With r²SCAN, we obtain for Sc4RuCuAgGa (space group R-3m) (2 + 2 superlattice) a volume of 18.0 Å³/atom.
Calculations on Hf2CuPd (space group P4mm) (1 + 1 superlattice) with PET-OMAD-S (machine-learned potential) yield a volume of 17.0 Å³/atom.